Computed values

cubic zinc sulphide in No. 216, intrinsic stacking fault (ISF) on (111), 2% biaxial compressive strain in the plane by LDA on r²SCAN geometries -> −eΔφ across the fault, going toward the cation face (φ = electrostatic potential) -0.011 eV
cubic zinc(II) selenide in No. 216, coherent twin boundary with (111) as the twin plane, rotational twin by LDA on r²SCAN geometries -> −eΔφ across the fault, going toward the cation face (φ = electrostatic potential) 0.000 eV
SiC in P63mc, stacking fault (5,2) on (0001), 4H polytype, Zhdanov numbers counted towards the Si face by PBEsol on r²SCAN geometries -> −eΔφ across the fault, going toward the cation face (φ = electrostatic potential) -0.188 eV
hexagonal zinc(II) oxide in No. 186, I2-type BSF on (0001) by HSE06 on r²SCAN geometries -> −eΔφ across the fault, going toward the cation face (φ = electrostatic potential) -0.190 eV
hexagonal gallium(III) nitride in No. 186, I2-type BSF on (0001), ε_⊥ = −3% (tension positive), energies as enthalpies at the resulting constant normal stress by PBEsol on r²SCAN geometries -> −eΔφ across the fault, going toward the cation face (φ = electrostatic potential) -0.260 eV
cubic indium(III) phosphide in No. 216, intrinsic stacking fault (ISF) on (111), biaxially stretched by 2% in the plane by LDA on r²SCAN geometries -> −eΔφ across the fault, going toward the cation face (φ = electrostatic potential) 0.033 eV
hexagonal indium(III) nitride in No. 186, I2-type BSF on (0001), 2% biaxial compressive strain in the plane by PBEsol on r²SCAN geometries -> −eΔφ across the fault, going toward the cation face (φ = electrostatic potential) -0.114 eV
cubic boron nitride in No. 216, intrinsic stacking fault (ISF) on (111) by LDA on r²SCAN geometries -> −eΔφ across the fault, going toward the cation face (φ = electrostatic potential) 0.075 eV
ZnTe in F-43m, twin lamella three spacings thick on (111), both faces together by LDA on r²SCAN geometries -> −eΔφ across the fault, going toward the cation face (φ = electrostatic potential) -0.028 eV
hexagonal beryllia in No. 186, I2-type BSF on (0001), biaxially stretched by 2% in the plane by LDA on r²SCAN geometries -> −eΔφ across the fault, going toward the cation face (φ = electrostatic potential) -0.337 eV
cubic cadmium selenide in No. 216, twinned slab bounded by two (111) twin boundaries three interplanar spacings apart, for the pair of bounding faces by PBEsol on r²SCAN geometries -> −eΔφ across the fault, going toward the cation face (φ = electrostatic potential) 0.046 eV
GaAs in F-43m, intrinsic stacking fault on (111), under 2% compressive biaxial strain in the plane by PBEsol on r²SCAN geometries -> −eΔφ across the fault, going toward the cation face (φ = electrostatic potential) -0.013 eV
cubic gallium(III) phosphide in No. 216, intrinsic stacking fault (ISF) on (111), ε_⊥ = −3% (tension positive), energies as enthalpies at the resulting constant normal stress by HSE06 on r²SCAN geometries -> −eΔφ across the fault, going toward the cation face (φ = electrostatic potential) -0.003 eV
cubic aluminum arsenide in No. 216, extrinsic (extra-plane) stacking fault on (111) by PBEsol on r²SCAN geometries -> −eΔφ across the fault, going toward the cation face (φ = electrostatic potential) 0.048 eV
cubic indium(III) antimonide in No. 216, extrinsic (extra-plane) stacking fault on (111) by PBEsol on r²SCAN geometries -> −eΔφ across the fault, going toward the cation face (φ = electrostatic potential) -0.003 eV
cubic cadmium sulphide in No. 216, coherent twin boundary with (111) as the twin plane, rotational twin by PBEsol on r²SCAN geometries -> −eΔφ across the fault, going toward the cation face (φ = electrostatic potential) 0.033 eV